First-principles data

Calculations on Nb3Ru4Al in R-3m (on the lattice of Nb3Ru4In) with PET-MAD-S 1.6 (machine-learned potential) yield a C44 of 67.40 GPa, a ν_VRH of 0.326, a longitudinal sound velocity v_l (polycrystalline) of 5.342 km/s, a polycrystalline shear wave velocity of 2.712 km/s and a Θ_D (elastic) of 358.0 K.
Calculations on rhombohedral Ag2ScNaCl6 in R3 with DFT (PBEsol) yield a bulk modulus B_0 of 35 GPa.
With r²SCAN+D3(BJ), we obtain for monoclinic C2H12Ga2N2 in P21/c (+0.75% shear strain between [001] and [010]) a CBM effective mass of 1.02 m_e.
Calculations on ZrCu3S4 in P-43m (-1.5% biaxial strain in the (001) plane) with rev-vdW-DF2 yield an electronic density of states near the Fermi level (within about 0.2 eV) of 1.000 states/eV per atom.